Simulation summary

crystal & space group & system & theory & result \\
\hline
wurtzite-derived zinc silicon nitride & - & -2% strain applied along the [001] axis & PBEsol & longest distance from Zn to its first shell of neighbours 2.041 Å; mean transverse strain 0.446 % \\
Cd$_{4}$Zn$_{4}$STe$_{7}$ & Cm & biaxially strained by +2% in the (100) plane & PBE & longest distance from Zn to its first shell of neighbours 2.762 Å; strain normal to the (100) plane -2.044 % \\
cadmium zinc telluride (Cd$_{2}$ZnTe$_{3}$) & Imm2 & - & PBEsol & longest distance from Zn to its first shell of neighbours 2.660 Å \\
zinc metasilicate & Cm & biaxially strained by +1% in the (001) plane & PBEsol & longest distance from Zn to its first shell of neighbours 2.131 Å; strain normal to the (001) plane -0.595 % \\